Calculated properties

TASK on r²SCAN geometries gives AlN (space group P63mc) with 1.39% O occupancy of the N sites (6.7×10²⁰ O atoms per cm³) (neutral dopants arranged periodically, fixed undoped r2SCAN cell, without spin-orbit interaction) (remark: not checked against measurements) a shift on doping of the lowest level into which the conduction band edge splits of -0.196 eV, a spectral weight of the lowest level into which the conduction band edge splits of 88 %, a shift on doping of the second-lowest level into which the conduction band edge splits of 0.474 eV and a spectral weight of the second-lowest level into which the conduction band edge splits of 9 %.
PBEsol ΔSCF on r²SCAN+rVV10 geometries gives an Al atom (bonded to 3 I, and to 3 O of the surface) of intact adsorbed AlI3 on hydroxyl-terminated α-Al₂O₃(0001) at a bridging OH coverage of 15.3 nm⁻² (areal coverage of 0.73 per square nanometer) (remark: its lab check passed, but had no case like this) a core-level Al 2p3/2 binding-energy shift (relative to the substrate's own line) of 1.30 eV.
RPBE at r²SCAN's lattice predicts that a Zr–H defect pair (Zr_La–Hᵢ) in hexagonal lanthanum sesquioxide (charge 0, C1 but nearly Cs symmetry, local vibrational mode: the 3rd highest of 5) (remark: the structure may be metastable in r2SCAN) has a harmonic wavenumber (70-site cell, one k-point) of 781 cm-1.
HSE06//r²SCAN+rVV10 gives the reaction HF(g) → HF(surface, split or whole) on amorphous SiO₂ with F (rearranged, 4.1 HF adsorbed per nm²) (simulation cell with a 1.45 nm² cross-section parallel to the surface) (remark: not checked against measurements; a rebuilt layer, which a real surface needn't reach; one patch of a glass that a learned potential made) a mean reaction energy (from 2.8 per nm² up to this coverage) of -0.63 eV.